Computed values

compound; space group; theory; remark; result
UPuNiPt; F-43m; r2SCAN; -; "Pu–Ni nearest-neighbor distance 2.84 Å; U–Pt nearest-neighbor distance 2.84 Å"
MgPd4Au3; I4/mmm; r2SCAN; -; average imaginary part of the interband relative permittivity (800–2500 nm) 43
monoclinic In5 Mg4 Sn2; P2/m, no. 10; r2SCAN; -; "average Bader volume per Mg atom 7.7 Å³; average Bader volume per In atom 31.8 Å³; average Bader volume per Sn atom 37.8 Å³"
hexagonal As2 Ba1 Ca1; P-62m, no. 189; r²SCAN+rVV10; -; average electron effective mass 0.29 m0
orthorhombic Br4 Cs2 Cu1; Pnma, no. 62; HSE06; -; max. abs. magnetic moment per Cu atom (within atomic spheres) 0.60 μ_B
monoclinic Ag1 F3 H2; C2/c, no. 15; r2SCAN; -; heat of formation -1.5 eV/atom
tetragonal As2 O5; P4_12_12, no. 92; r2SCAN; -; "average Bader volume per As atom 6.5 Å³; average Bader volume per O atom 13.9 Å³"
hexagonal Mo3 S4 Te4 W1; P-6m2, no. 187; r²SCAN+rVV10; -; "color coordinate L* 71; redness (a*) 2; yellowness (b*) 0.00; chroma in the CIE L*a*b* colour space 2"
rhombohedral Hf4 Zr1; R-3m, no. 166; r2SCAN; metallic, and in good metals electrons carry most of the heat; "B/G 2.25; longitudinal elastic wave velocity (vl) 3.68 km s⁻¹; shear-wave speed cs 1.95 km s⁻¹; mean sound speed 2.17 km s⁻¹; characteristic Debye temperature Θ 229 K; κ_min 0.53 W/(m·K)"
rhombohedral Ca1 O6 Rb2 Se2; R-3m, no. 166; r²SCAN+rVV10; -; "density-of-states mass of conduction electrons 3.4 m0; effective density of states for electrons at T = 300 K 1.6e+20 cm^-3; energy difference between the first and second conduction bands 0.53 eV; hole eff. mass 1.6 m0; m*_DOS,h 1.8 m0; Nv at 300 K 5.9e+19 cm^-3"
cubic Au1 Ba1 Ga1; P2_13, no. 198; r2SCAN; -; "color coordinate L* 75; redness (a*) 1; yellowness (b*) -2; chroma in the CIE L*a*b* colour space 2"
monoclinic Ca2 Nb1 O6 V1; P2_1/c, no. 14; r²SCAN+U; -; splitting between the top valence band and the next same-spin band 0.01 eV
Sc4SiSb; C2/c; r2SCAN; -; "average Bader volume per Sc atom 15.7 Å³; average Bader volume per Si atom 28.7 Å³; average Bader volume per Sb atom 39.1 Å³"
LaPdAlSi2; I-4m2; r2SCAN; -; "unsigned quadrupole coupling constant (QCC) of Pd 41.7 MHz; frequency of the uppermost Pd NQR line 12.5 MHz; main component Vzz of the EFG tensor at Al -1.50 ×10²¹ V/m²; ηQ(Al) 0.00; unsigned quadrupole coupling constant (QCC) of Al 5.30 MHz; frequency of the uppermost Al NQR line 1.59 MHz"
tetragonal Al1 Ge1 Zr4; P4/mcc, no. 124; r2SCAN; -; "germanium 4p occupation number per atom 3.0; centre of gravity of the occupied Ge 4p states with respect to the Fermi energy -2.77 eV"
rhombohedral Cr1 In2 O6 Sc1; R3, no. 146; r²SCAN+U; -; "in-plane electron effective mass m*ab 0.41 m0; effective electron mass in the c direction 0.42 m0"
tetragonal B1 Ge2 La1 Ru2; P4/mmm, no. 123; r2SCAN; -; "Im ε_inter at ħω = 3 eV 14; Im ε_inter at ħω = 5 eV 13"
orthorhombic Ca3 In6 Pd5; Pmmn, no. 59; r2SCAN; -; "palladium 4d occupation number per atom 9.4; centre of gravity of the occupied Pd 4d states with respect to the Fermi energy -3.05 eV; indium 5s occupation number per atom 1.2; centre of gravity of the occupied In 5s states with respect to the Fermi energy -5.76 eV; indium 5p occupation number per atom 2.3; centre of gravity of the occupied In 5p states with respect to the Fermi energy -2.71 eV"
triclinic C20H12Cd3N2O12; P-1, no. 2; r²SCAN+rVV10; -; bulk modulus B0 38 GPa
monoclinic Cu1 F5 Y1; C2/c, no. 15; r²SCAN+U; -; heat of formation -3.3 eV/atom
rhombohedral B6 Ni12 Tb1; R-3m, no. 166; r2SCAN; -; "Ni–B nearest-neighbor distance 2.02 Å; Tb–Ni nearest-neighbor distance 3.04 Å"
monoclinic As2 La6 P3 Sb1; C2/m, no. 12; r²SCAN+rVV10; -; "color coordinate L* 63; redness (a*) 4; yellowness (b*) -3; chroma in the CIE L*a*b* colour space 6"
triclinic La3 O10 U2; P1, no. 1; r²SCAN+U; -; "energy above hull (E_hull) 0.0 meV/atom; theoretical density 8.23 g/cm3"
tetragonal Sc3 Th5; P4/mmm, no. 123; r2SCAN; -; "Drude plasma energy ħΩ_p 3.50 eV; √⟨v_F²⟩ 3.37 ×10⁵ m/s; ρλ 15.1 ×10⁻¹⁶ Ω m²; smallest intraband plasma frequency 2.86 eV; largest principal plasma frequency 3.78 eV; resistivity × MFP along the best axis 13.1 ×10⁻¹⁶ Ω m²"
monoclinic Ca1 Fe2 La1 O6; P2_1/m, no. 11; r²SCAN+U; -; "partial DOS of Ca 3d states at EF per eV and Ca atom 0.002; partial DOS of La 5d states at EF per eV and La atom 0.004; partial DOS of La 4f states at EF per eV and La atom 0.002; partial DOS of Fe 3d states at EF per eV and Fe atom 0.060; partial DOS of O 2p states at EF per eV and O atom 0.064"
orthorhombic In1 Sb2 Te4; Cmcm, no. 63; r²SCAN+rVV10; -; "Im ε_inter at ħω = 3 eV 15; Im ε_inter at ħω = 5 eV 3.7"
trigonal Ba6 Br2 I1 N3; P-3m1, no. 164; r²SCAN with spin–orbit coupling; -; "valence-band spin splitting 0.00 meV; VB spin-splitting coefficient α 0.00 eV Å; spin-orbit-induced spin splitting in the conduction band 0.00 meV; coefficient α of the linear-in-k spin splitting in the conduction band 0.00 eV Å"
C4H10CuN2O4; C2/m; r²SCAN+rVV10; -; C46 1.7 GPa
triclinic Br1 I1 S2 Zr1; P-1, no. 2; r²SCAN+rVV10; -; "mean Bader effective charge QB of Zr 2.06 e; mean Bader effective charge QB of S -0.47 e; mean Bader effective charge QB of I -0.51 e; mean Bader effective charge QB of Br -0.61 e"
tetragonal Pd1 Pt1 Sb1; P4/nmm, no. 129; r2SCAN; -; "unsigned quadrupole coupling constant (QCC) of Sb 153 MHz; frequency of the uppermost Sb NQR line 46.0 MHz"
tetragonal Br6 In1 Na1 Rb2; I4/m, no. 87; r²SCAN+rVV10; -; atomic volume 32 Å³ per atom
tetragonal Cd1 Ga2 Po4; I-4, no. 82; r²SCAN+rVV10 shifted to the HSE06 gap; -; "calculated absorption onset relative to the band gap 0.08 eV; threshold energy for direct absorption of 10 per micrometer 1.92 eV; direct absorption coefficient at 589 nm 30 per μm; ideal solar conversion efficiency of a 0.5 micron thick PV cell without phonon-assisted absorption 22.3 %"